DFT results

crystal, case, theory, remark, "EB(Ru 3d5/2) (EF = 0, calibrated to one experimental line) [eV]", ruthenium 3d5/2 core-electron binding energy shift (ΔCEBE) from the same level in the substrate [eV], initial-state component of the Ru 3d5/2 binding energy shift with respect to the substrate line [eV], Ru 3d5/2 core-level shift from the substrate line (final-state part only) [eV]
Ru(0001)-(2×2) with 0.25 ML of O in hcp sites, "surface Ru atom (bonded to 9 Ru, and to N of the adsorbate; 1.1 Å below the adsorbate-free surface's top heavy atom) beside reacted SiH2(NMe2)2 (split into C4H12N2Si (on O and Ru) and 2 × H (on Ru)), coverage 0.99 per nm²", r²SCAN ΔSCF on r²SCAN+rVV10 geometries, "its lab check passed, but had no case like this; other products may be lower", 279.94, -0.05, -0.05, 0.00